[RPBE//r2SCAN+rVV10] H-terminated Si(111) (one H per surface Si atom), etch step (*Si)GeHCl2 + HF(g) + H2O(g) → *SiH + GeHCl2F(g) + H2O(g) (HF breaking the last Ge-Si back bond, with H2O as the proton's relay), cell area 1.15 nm² (remark: r2SCAN+rVV10 missed its lab check on barriers): reaction barrier measured from the adsorbed initial state = 2.26 eV, relative TS energy (separated reactants = 0) = 1.92 eV, ΔE‡_rev (adsorbed products → TS) = 2.12 eV
[r2SCAN on r2SCAN+rVV10 geometries] amorphous SiO2, reaction Si-O + NH3 → Si-NH2 + H-O of one molecule with one Si-O bond, at one 1.61 Å bond picked as typical, with the attacked Si bonded to 4 O, and the leaving O to 2 Si at an angle of 158° to the bond (remark: barely checked against measurements; a learned potential made the glass; other bonds change too; probably about 0.2 eV too low, to judge by coupled cluster on molecules; includes the molecule's move from another atom, where it may react more easily): activation energy relative to the molecule's lowest-energy state next to the bond = 2.33 eV